At the PBEsol level, WNi3 (P63/mmc) ((11-20) in-plane biaxial strain of +3.6%) shows a calculated VBM–CBM gap of 0.00 eV. At the HSE06 level, AlAsSSe3 (P1) (uniaxial [010] strain of +0.8%) shows a calculated VBM–CBM gap of 1.98 eV. According to B3LYP, LaPtSbO6 (P312) ((10-10) in-plane biaxial strain of -2.4%) has a calculated VBM–CBM gap of 4.50 eV. According to HSE06, SnFBr (P21/m) has a calculated VBM–CBM gap of 2.85 eV. At the r2SCAN level, RhIn2 (Fmmm) shows a calculated VBM–CBM gap of 0.00 eV. At the DD-RSH-CAM level, SrZnGeSe4 (Ama2) shows a calculated VBM–CBM gap of 2.84 eV. At the LDA level, LiSc4Ru2 (R-3m) shows a calculated VBM–CBM gap of 0.00 eV. According to r2SCAN, K2UO4 (I4/mmm) (+1% biaxial strain in the (100) plane) has a calculated VBM–CBM gap of 2.23 eV. At the HSE06 level, Pb5Sn2Se7 (Immm) shows a calculated VBM–CBM gap of 0.36 eV. At the PBEsol+DMFT level, Mn3Al3SiGe2 (Amm2) shows a calculated VBM–CBM gap of 0.27 eV. At the HSE06 level, NiIr2Si2 (P-3m1) shows a calculated VBM–CBM gap of 0.00 eV. According to r2SCAN, Fe5Ni4Si3 (Imm2) (83% unlike-species pairs, Imm2 ordering) has a calculated VBM–CBM gap of 0.00 eV. According to HSE06, CaYLi2Ga2 (P-3m1) has a calculated VBM–CBM gap of 0.00 eV. According to HSE06, Cu2HgSnSTe3 (Cm) (+2% uniaxial strain along [010]) (remark: doubtful) has a calculated VBM–CBM gap of 0.39 eV. According to HSE06, MgPb3Sn2Te6 (P3m1) has a calculated VBM–CBM gap of 0.73 eV. At the r2SCAN0 level, GaB4As3PSb (P1) shows a calculated VBM–CBM gap of 2.28 eV. At the GLLB-SC level, B2SbAs (Cm) (uniaxial [100] strain of +3%) shows a calculated VBM–CBM gap of 0.72 eV. According to r2SCAN, SnCd3SeTe3 (Amm2) (under +1.5% shear between [100] and [010]) has a calculated VBM–CBM gap of 0.22 eV. According to HSE06, Mg2STe (I-42d) has a calculated VBM–CBM gap of 3.35 eV. At the rev-vdW-DF2 level, In2BN2Sb (P3m1) shows a calculated VBM–CBM gap of 0.00 eV. At the HSE06 level, CsCl-type VRu shows a calculated VBM–CBM gap of 0.00 eV. As measured, it has a band gap of 0 eV (CsCl type, a metal, no gap). According to BLYP, Ta3Fe2Au (P4/mmm) has a calculated VBM–CBM gap of 0.00 eV. According to HSE06, Pb2CdSnTe4 (R-3m) has a calculated VBM–CBM gap of 0.51 eV. At the HSE06 level, Ba2TiSnO6 (P4/mmm) (uniaxial [001] strain of +1.5%) shows a calculated VBM–CBM gap of 3.21 eV.